- 4H-carborundum in P6_3mc, No. 186, pair made of sulfur incorporated on the carbon sublattice and a vacancy on the carbon sublattice, at the h site of C and the k site of C, spin moment 0 μB in charge state +2 and 1 μB in charge state +1: HISS (remark: such values missed their lab check) emission FWHM at 0 K for electron capture in charge state +2 0.37 eV, emission bandwidth at 0 K for hole capture by a center of charge +1 0.37 eV
- hexagonal gallium mononitride, pair made of a vacancy on the gallium sublattice and a fluorine interstitial, μ_tot(q = -1) = 1 μB, μ_tot(q = -2) = 0 μB: r2SCAN meta-GGA (remark: the spin is unsure; such values missed their lab check) emission bandwidth at 0 K for hole capture by a center of charge -2 0.29 eV
- 2H-aluminium nitride, pair made of carbon incorporated on the nitrogen sublattice and a vacancy on the aluminum sublattice, spin-polarized, total moment 0 μB at charge state -2 and 1 μB at charge state -3, not the lowest-energy structure but a metastable one at charge state -2: r2SCAN meta-GGA (remark: the pair isn't bound at some charges; such values missed their lab check) emission FWHM at 0 K for electron capture in charge state -2 0.46 eV, emission bandwidth at 0 K for hole capture by a center of charge -3 0.44 eV
- monoclinic HfO2 in P21/c, Sn on Hf's site next to Ta on Hf's site, net spin 1 μB at charge 0 and 0 μB at charge -1: DD-r2SCAN (remark: one charge is never the lowest (negative U); such values missed their lab check) emission FWHM at 0 K for electron capture in charge state 0 0.52 eV
- hafnium zirconate in Pc, No. 7, tantalum incorporated on the hafnium sublattice, μ_tot(q = 0) = 1 μB, μ_tot(q = -1) = 2 μB: DD-r2SCAN (remark: the host also self-traps holes; such values missed their lab check) emission bandwidth at 0 K for hole capture by a center of charge -1 0.55 eV
- cubic diamond (carbon), substitutional silver atom, μ_tot(q = +1) = 2 μB, μ_tot(q = 0) = 3 μB: HSE06 hybrid DFT (remark: the spin is unsure; such values missed their lab check) emission FWHM at 0 K for electron capture in charge state +1 0.17 eV, emission bandwidth at 0 K for hole capture by a center of charge 0 0.18 eV
- diamond cubic Si in Fd-3m, Pt on Si's site next to interstitial C, net spin 1 μB at charge +1 and 0 μB at charge 0, in a metastable form at charge 0: DD-r2SCAN (remark: the same atoms are lower as another defect; a lower electronic state was found; such values missed their lab check) emission FWHM at 0 K for electron capture in charge state +1 0.11 eV, emission bandwidth at 0 K for hole capture by a center of charge 0 0.11 eV
- indium gallium zinc oxide in P2/m, No. 10, pair made of tin incorporated on the indium sublattice and tungsten incorporated on the indium sublattice, ordered cations, on the In site with 6 O neighbours (mean 2.19 Å) and the In site with 6 O neighbours (mean 2.19 Å), spin 1 μB at q = +3 and 2 μB at q = +2, metastable configuration at q = +3: HISS (remark: the pair isn't bound at some charges; such values missed their lab check) emission bandwidth at 0 K for hole capture by a center of charge +2 0.49 eV
- h-boron nitride, aluminum incorporated on the boron sublattice, μ_tot(q = -1) = 1 μB, μ_tot(q = -2) = 0 μB: r2SCAN meta-GGA (remark: one charge is never the lowest (negative U); such values missed their lab check) emission bandwidth at 0 K for hole capture by a center of charge -2 0.58 eV